DFT results

Formula, Space group, Case, Method, Remark, Result
α-quartz silica, "P3221, #154", Sr substitutional on Si, r2SCAN, this charge state isn't settled, distance between Sr and its nearest neighbor O in the +4 charge state 2.41 angstrom; displacement of Sr from the lattice site in charge state +4 2.24 angstrom; distance between Sr and its nearest neighbor O in the +3 charge state 2.21 angstrom; displacement of Sr from the lattice site in charge state +3 2.00 angstrom; distance between Sr and its nearest neighbor O in the +1 charge state 2.34 angstrom; displacement of Sr from the lattice site in charge state +1 1.72 angstrom
bare (0001) face of cobalt, -, "bis(ethylcyclopentadienyl)ruthenium adsorbed on a full inhibitor layer of bis(dimethylamino)dimethylsilane (bound by SiMe2(NMe2)2 → SiC6H17N2* + ½ H2; 0.7 per nm²), 1.47 nm² cell", optB88-vdW//r2SCAN+rVV10, "not checked against measurements; the inhibitors move aside, over an unknown barrier", molecular adsorption energy (negative if bound) -0.70 eV
Cl2 adsorbed on bare Cu2O(111), -, "coverage 0.81 per nm², reacted: split into 2 × Cl (on Cu), 1 Cl-Cl bond opened", r2SCAN+rVV10, "the gap nearly closes, so it's sensitive to the cell and method; distant slab atoms move, so it may depend on the cell's size; the surface is metastable, as it has a lower form", net Bader charge on the adsorbate's original atoms -1.06 e; VL shift upon adsorption 0.41 eV
HfZrO4, P21, "P on O's site, an ordered alloy, on the 2a site with 2 Zr + 1 Hf + 1 O neighbours at a mean 2.21 Å", DD-RSH-CAM, a further charge may be stable; this method missed its lab check, maximum stable charge state 5 e; lower limit of the stable charge states -1 e
orthorhombic NiSi (nickel monosilicide), "Pnma, #62", "randomly distributed C_Si substitutional defects, 6.2 per 100 lattice sites, or 12% of the Si sites, atoms at rest, averaged over directions", LDA + Kubo-Greenwood on PBEsol geometries, "not checked against measurements; over 15% unsure, as the sampled cells differ", electrical resistivity in the T → 0 limit 55.9 μΩ·cm; specific residual resistivity of the defects ρ0/c 8.9 μΩ cm per % of sites
C2H4 adsorbate on a Sc/Si-terminated ScSi(010) slab (bulk axes c < a < b), -, -, detailed balance with unit sticking on RPBE//rev-vdW-DF2, the same calculation in rev-vdW-DF2 missed its lab check on binding energies, "desorption rate constant at 200 °C, log10(k/s⁻¹) 12.5; desorption rate constant at 300 °C, log10(k/s⁻¹) 13.1; desorption rate constant at 400 °C, log10(k/s⁻¹) 13.5"
elementary step RuH(PF3)4* + * → Ru(PF3)4* + H* on RuAl(100) with Al termination, -, -, harmonic transition-state theory on rev-vdW-DF2, "this method missed its lab check on barriers; only an estimate, as no saddle converged", log10 k_fwd (s⁻¹) at 200 °C 11.9; log10 k_fwd (s⁻¹) at 300 °C 12.0; log10 k_fwd (s⁻¹) at 400 °C 12.2; base-10 logarithm of the per-site reverse rate constant in s⁻¹ at 300 °C and unit coverages 7.5
"aqueous conversion of [In(C3H2O4)2(H2O)2]⁻ (octahedral, singlet, ligand bound by 4 carboxyl O) to [In(C3H2O4)2(H2O)3]⁻ (octahedral, singlet, ligand bound by 3 carboxyl O)", -, "balanced by liquid water; ligand, in any protonation state: malonate", r2SCAN-D4/SMD//B3LYP-D4 with no outer waters, not checked against measurements; a structure keeps a stray imaginary mode, ΔG° at 25 °C 17.2 kJ mol⁻¹
monoclinic ZrO2, P21/c, "Mg on Zr's site next to a vacancy of O, charge 0, on the O site with 3 Zr at 2.05 to 2.16 Å, atom: O with 3 Zr at 2.10 to 2.23 Å and 1 Mg at 2.23 Å, 2.2 Å from the defect", r2SCAN ΔSCF, such values missed their lab check, oxygen 1s core-electron binding energy minus its value at the same site in the defect-free lattice -0.51 eV; O 1s core-level binding energy shift relative to the average over O sites in the perfect crystal -0.28 eV; initial-state O 1s binding-energy shift with respect to the corresponding site in the pristine crystal -0.54 eV; final-state term of the O 1s CLS (referenced to the equivalent site in the defect-free bulk) 0.03 eV
"AlN (wurtzite), Y content 8.33% of all cation sites, Y in alternate (0001) layers only", -, "stress-free, Al44Y4N48 cell, lowest unconstrained path found for polarization reversal in 48 formula units", HSE06 on r2SCAN+rVV10 geometries, -, calculated bandgap (at the transition state) 4.49 eV
tetragonal NbAs (niobium arsenide), "I41md, #109", "freestanding 0.59-nm-thick (001)-oriented thin film, 4 atomic layers, unlike faces with the top one Nb-terminated, 300 K, current along the less conductive in-plane <100> axis", PBEsol on rescaled r2SCAN geometries, not checked against measurements, Sharvin conductance per unit width 3.99 G₀/nm; ballistic electrical conductance divided by cross-section area 0.529 ×10¹⁵ S/m²; ballistic conductance per area normalized to the bulk value 9.73; conductivity normalised by its bulk value at the same constant τ 5.04; majority-spin ballistic conductance fraction G_maj/(G_maj + G_min) 51 %
monoclinic hafnium oxide, "P21/c, #14", "diffusion of interstitial Mn, path: the lowest for long-range travel along one line, charge +2", HSE06, a change of spin could lower the barrier; not checked against measurements, activation barrier for hopping 3.48 eV; activation volume for migration (positive when the barrier increases with pressure) 7.4 Å3
hexagonal vanadium diboride, -, -, RPBE + Boltzmann transport, the same calculation in r2SCAN missed its lab check, "phonon-limited electrical resistivity along a at 373 K 13.4 μΩ·cm; ρc(373 K), phonon-limited 9.93 μΩ·cm; orientationally averaged phonon-limited resistivity at 373 K 12.0 μΩ·cm"
wurtzite gallium nitride, -, "interstitial Ir, net spin 1 μB at charge +2 and 0 μB at charge +1", HISS, one charge is never the lowest (negative U); such values missed their lab check, "vertical photoluminescence energy for electron capture at charge +2 2.07 eV; vertical defect-to-conduction-band transition energy, initial charge +1 3.39 eV; vertical luminescence energy for valence-band hole capture, initial defect charge +1 0.67 eV; vertical hole photoionization energy of the defect in charge state +2 1.99 eV"
amorphous InGaZnO4 of low density (5.53 g/cm³), -, "O atom (bonded to 1 In and 2 Ga; 3.51 Å from the defect) at interstitial H (charge -1; as a hydroxyl; nearest metals Ga at 2.3 Å, Ga at 2.4 Å, Ga at 3.0 Å, Ga at 3.0 Å and Ga at 3.1 Å)", r2SCAN, "not checked against measurements; a learned potential made the glass; metals trap two of the electrons, and in HSE06 such forms are almost never as stable as charge +1; includes a lasting rearrangement of the glass; without the cell's charged background, about 0.2 eV higher per unit of positive charge; with the core hole its sign may differ", initial-state ΔBE(O 1s) vs. the O mean in the defect-free film -0.02 eV; initial-state O 1s core-level binding energy shift relative to the same atom in the defect-free structure -0.10 eV
gaseous P(SiH3)2⁺, -, "singlet, rearranged, cation of: bis(silyl)phosphorus", ωB97X-D3(BJ), -, q_Hirshfeld(P) 0.06 e
Al2O3 on the As-terminated (001) face of In0.5Ga0.5As, -, "As atom (bonded to 1 Al at 2.42 Å, 1 As at 2.52 Å, 1 Ga at 2.64 Å and 1 In at 2.66 Å; 1.3 Å into the In0.5Ga0.5As from the interface) in a stack", HSE06 ΔSCF, atoms' shifts narrowly missed their lab check; one small model of the interface; the alloy is an ordered stand-in, As 3d chemical shift from the average binding energy in the bulk-like region of the In0.5Ga0.5As 0.08 eV
amorphous 4:1:1 indium-gallium-zinc oxide, -, "O atom (neighbours In at 2.06 Å (which has 5 O), In at 2.12 Å (5 O), In at 2.14 Å (5 O); 2.24 Å from the defect) at an O vacancy (charge +2; the missing O was bonded to 4 In; nearest metals In at 2.3 Å, In at 2.3 Å, In at 2.5 Å, In at 2.6 Å and Ga at 3.7 Å)", LAK with a full core hole on r2SCAN geometries, such values missed their lab check; a learned potential made the glass, E_onset(with defect) − E_onset(without defect) for the same atom's O K-edge absorption -0.02 eV; O K-edge XAS spectral centroid relative to that of the same atom in the absence of the defect -0.15 eV
"aqueous cleavage of the Zn-O bond of Zn(OH)(H2O)2-OIn(OH)2(H2O) (a cluster model of an oxide of In, Ga, Zn or Sn, such as IGZO or ITO) by acid hydrolysis with H3O⁺", -, "3 further explicit waters, etchant at 1 mol/L, hydrolysis", ωB97M-V/SMD//B3LYP-D4, "this method missed its lab check; the metal has fewer neighbors than in many solids, so may react far more easily than its film; the metal may hold too few waters; ωB97M-V's barriers on metals are below measured ones; forms with a further bridge, which can be much lower, were left out", Gibbs free energy of activation ΔG‡ at 25 °C for the greatest climb from the reactants or any previously reached minimum 31.9 kJ mol⁻¹; log10 of the Eyring rate constant per bond (s⁻¹) at 25 °C and 1 M etchant 7.2
Hf–O bond cleavage in Hf(OH)3-OHf(OH)3 (a cluster model of HfO2) by HF2⁻ in aqueous solution, -, "1 further explicit water, etchant at 1 mol/L, a path on which the metal first binds the new group", LC-ωPBE-D3(BJ)/SMD//B3LYP-D4, "this method missed its lab check; the metal has fewer neighbors than in many solids, so may react far more easily than its film; the metal may hold too few waters; with so few waters the separated reactants lie too high, so the etchant seems too reactive; ωB97M-V's barriers on metals are below measured ones; forms with a further bridge, which can be much lower, were left out", Gibbs free energy of activation ΔG‡ at 25 °C for the greatest climb from the reactants or any previously reached minimum 62.2 kJ mol⁻¹; log10 of the Eyring rate constant per bond (s⁻¹) at 25 °C and 1 M etchant 1.9
HCHO(ads) → CH2(ads) + O(ads) on the Ru(0001) surface, -, -, r2SCAN+rVV10//rev-vdW-DF2, the same calculation in rev-vdW-DF2 missed its lab check, "intrinsic activation energy of the surface step, from the adsorbed reactant 0.89 eV; transition-state energy referenced to the vapor-phase reactant -0.72 eV"
reaction HCl + Ga(OH)2(OGaF2(H2O))(H2O) → GaF2Cl(H2O) + Ga(OH)3(H2O) in water, -, "undissociated molecules at 1 mol/L in pure water, no explicit solvent", DLPNO-CCSD(T)/CBS//B3LYP-D4 plus ωB97M-V/SMD solvation, checked against only a few measurements, reaction Gibbs energy ΔrG at 25 °C -24.3 kJ mol⁻¹
CH3 adsorbed on Al/Co-terminated CoAl(110), -, -, detailed balance with unit sticking on RPBE//rev-vdW-DF2, the same calculation in rev-vdW-DF2 missed its lab check on binding energies, "desorption rate constant at 200 °C, log10(k/s⁻¹) -0.7; desorption rate constant at 300 °C, log10(k/s⁻¹) 2.3; desorption rate constant at 400 °C, log10(k/s⁻¹) 4.4"
amorphous In-Ga-Zn oxide (In:Ga:Zn = 5:1:3), -, "In atom (bonded to 5 O; 2.52 Å from the defect) at interstitial H (charge -1; as a hydroxyl; nearest metals Zn at 2.4 Å, Zn at 2.5 Å, In at 2.5 Å, In at 2.9 Å and In at 3.3 Å)", HSE06 on r2SCAN geometries, "such values missed their lab check, which had only other elements; a learned potential made the glass; it may ionize in a larger cell; metals trap two of the electrons, and in HSE06 such forms are almost never as stable as charge +1; includes a lasting rearrangement of the glass", indium-115 quadrupolar coupling C_Q 276 MHz